| crystal | symmetry | system | functional | remark | result |
|---|---|---|---|---|---|
| unsupported (100) thin film of polar orthorhombic HfO₂ (space group Pmn21) with a thickness of 7 metal-atom layers | - | indexing cell: 3.4 × 5.1 × 3.8 Å, adsorbates: none | PBEsol on r2SCAN+rVV10 geometries | not checked against measurements; it may have no barrier to the lower form; only metastable | surface energy (mean of both faces) 1.86 J m-2; relative energy ΔE referenced to monoclinic P21/c bulk 760.8 meV per cation; absolute electrostatic potential energy difference between the vacuum regions on either side of the slab 0.00 eV |
| unsupported (110) nanosheet comprising 8 cationic layers of m-ZrO₂ (P21/c) | - | bare slab, in-plane cell relaxed, areas from the unrelaxed cell | HSE06 on r2SCAN+rVV10 geometries | not checked against measurements | surface energy (mean of both faces) 1.33 J m-2; relative energy ΔE referenced to monoclinic P21/c bulk 400.5 meV per cation; absolute electrostatic potential energy difference between the vacuum regions on either side of the slab 0.00 eV |
| PdAl | P213 | (201) surface, outer planes as cut: Pd/Al/Al/Al at depths of 0.0/0.2/0.5/0.9 Å | r2SCAN+rVV10//rev-vdW-DF2 | not checked against measurements | surface energy (at mid-range chemical potentials) 2.12 J m-2 |
| unsupported (-101) nanosheet comprising 8 cationic layers of m-Hf₀.₅Zr₀.₅O₂ (P21/c) | - | alternating Hf and Zr planes, +1.5% biaxial strain, clean surfaces | r2SCAN on r2SCAN+rVV10 geometries | not checked against measurements | surface energy (mean of both faces, relative to the equally strained crystal) 1.46 J m-2; total energy minus that of the strain-free bulk P21/c structure 425.6 meV per cation; energy of the equally strained parent crystal relative to the unstrained bulk monoclinic (P21/c) phase 15.3 meV per cation; absolute electrostatic potential energy difference between the vacuum regions on either side of the slab 0.00 eV |